First-principles data

compound, space group, functional, result
ZnMn3O7, R-3, r2SCAN+U, magnitude of CQ(Mn) 13.1 MHz; max. NQR freq. (Mn) 3.50 MHz
Sc₃Zn₂Al₄, "C2/m, no. 12", DFT (r2SCAN), Sc 3d partial density of states at the Fermi level per eV per Sc atom 0.90; Zn 3d partial density of states at the Fermi level per eV per Zn atom 0.016; Al 3p partial density of states at the Fermi level per eV per Al atom 0.23
ScHf₃, "P6₃/mmc, no. 194", DFT (r2SCAN), shear modulus 60.8 GPa; E 150 GPa; Poisson's ratio σ 0.24; ρ 10.6 g/cm3; bulk modulus under hydrostatic loading 95.3 GPa; universal anisotropy index A^U 0.00
NaCaAlH₆, "F4̄3m, no. 216", DFT (r2SCAN), E_f -0.35 eV per atom
CeAg₂CuCl₈, "P1̄, no. 2", r2SCAN+rVV10, average volume per atom 24.0 Å3/atom
BaAg2Te2Se6, P-1, r2SCAN+rVV10, silver electric field gradient (Vzz) -10.2 ×10²¹ V/m²; asymmetry parameter of the electric field gradient at Ag 0.28; barium electric field gradient (Vzz) 6.66 ×10²¹ V/m²; asymmetry parameter of the electric field gradient at Ba 0.91; magnitude of CQ(Ba) 38.0 MHz; max. NQR freq. (Ba) 21.4 MHz
VWCr₂, "P4/mmm, no. 123", DFT (r2SCAN), Fermi-level DOS including spin-orbit effects 0.52 per eV per atom; E_coh (SOC) 4.74 eV per atom
La₂Ag₃, "I4/mmm, no. 139", DFT (r2SCAN), "unscreened intraband plasma energy 3.77 eV; minimum principal-axis bare plasma energy ħω_p,min 3.27 eV; ħω of the lowest plasmon 10.36 eV; plasmonic quality factor −ε1/ε2 at 633 nm 0.29; total solar absorptance of an opaque surface 43 %; T_lum (film thickness 10 nm) 32 %"
La2SiBC, P21/m, DFT (r2SCAN), La 5d PDOS per atom integrated over occupied states 2.0; normalized first moment of the occupied La 5d projected density of states about EF -2.51 eV; La 4f PDOS per atom integrated over occupied states 0.2; normalized first moment of the occupied La 4f projected density of states about EF -1.87 eV; Si 3p PDOS per atom integrated over occupied states 2.8; normalized first moment of the occupied Si 3p projected density of states about EF -2.34 eV
Y₃ScO₆, "Cmc2₁, no. 36", DFT (r2SCAN), Y 4d PDOS per atom integrated over occupied states 1.2; occupied Y 4d band center relative to the valence band maximum -2.21 eV; Sc 3d PDOS per atom integrated over occupied states 1.3; occupied Sc 3d band center relative to the valence band maximum -2.19 eV; O 2p PDOS per atom integrated over occupied states 4.9; occupied O 2p band center relative to the valence band maximum -1.65 eV
RuSbP, "P2₁/c, no. 14", DFT (r2SCAN), reflectivity (450 nm) 42 %; reflectivity (550 nm) 40 %; reflectivity (633 nm) 39 %; reflectivity (650 nm) 39 %
TlBiCdBr6, P-31c, r2SCAN+rVV10, Tl 6s PDOS per atom integrated over occupied states 2.0; occupied Tl 6s band center relative to the valence band maximum -3.34 eV; Tl 6p PDOS per atom integrated over occupied states 0.8; Bi 6s PDOS per atom integrated over occupied states 2.0; occupied Bi 6s band center relative to the valence band maximum -9.63 eV; Bi 6p PDOS per atom integrated over occupied states 2.0